DFT results

PBEsol run on Ti2VMoN4 [#187] finished: second-order elastic constant C33 = 762.0 GPa, second-order elastic constant C44 = 227.7 GPa, Hill-averaged Poisson ratio = 0.223, speed of sound (longitudinal, polycrystalline) = 9.615 km s⁻¹, transverse sound velocity vt of the polycrystalline aggregate = 5.739 km s⁻¹, ΘD (elastic) = 899.5 K
OFR2 run on Pd2AuZn3 [#123] finished: electronic density of states near the Fermi level (within about 0.2 eV) = 0.273 states/eV per atom
HSE06 run on ordered Cs0.5Rb0.5TlHgS2 [#3], +0.5% isotropic strain within the (001) plane finished: calculated lowest direct band-gap energy E_dir = 2.247 eV
r2SCAN run on GaAl4BP6 [#8] finished: hole effective mass mh* harmonically averaged over directions = 0.392 m_e
LDA run on Cu3Au-type Pt3Cd, -1.6% isotropic strain within the (001) plane finished: electronic density of states near the Fermi level (within about 0.2 eV) = 0.862 states/eV per atom, ⟨vF⟩ = 4.547 10⁵ m/s, E(ε) − E(0) = 5.155 meV atom⁻¹, direction-averaged in-plane stress σip (positive for tension) = -3.667 GPa
HSE06 run on ordered PtAl0.25Ga0.75Ge [#215], [001] axis strained uniaxially by +1% finished: mean atomic volume = 18 Å³/atom
r2SCAN run on Ga2AlNAs2 [#119], at 5 GPa (remark: without LO-TO splitting) finished: highest Γ-point phonon frequency = 497 cm-1
r2SCAN+D3(BJ) run on BiAsTe3 [#8] finished: hole effective mass mh* harmonically averaged over directions = 0.270 m_e
EAM (force field) run on NiCo2Pt [#123] finished: min. optical phonon freq. at Γ (imag. as negative) = 150.5 cm-1
vdW-DF run on ZrS2 [R-3m] finished: min. optical phonon freq. at Γ (imag. as negative) = 126.0 cm-1
PET-MAD-S 1.6 (machine-learned potential) run on PbSn4Te5 [#12] finished: mean atomic volume = 33 Å³/atom
HSE06 run on ordered Ga0.5Al0.5Se [#62], fixed GaAlTe2 cell (remark: doubtful: a control may not isolate what it is meant to, or may not be quite as described) finished: calculated lowest direct band-gap energy E_dir = 2.240 eV